Computed values

- CoBe3 [Pm-3m], (110) surface, no spin: PBE surface energy 2.3 J m⁻²
- W2C [Pbcn], (101) surface: r2SCAN surface energy 2.9 J m⁻²